Calculated properties

With r2SCAN, we obtain for a (110) slab of orthorhombic LuPt2Si (space group Pnma, orthorhombic) an electron work function of 4.36 eV.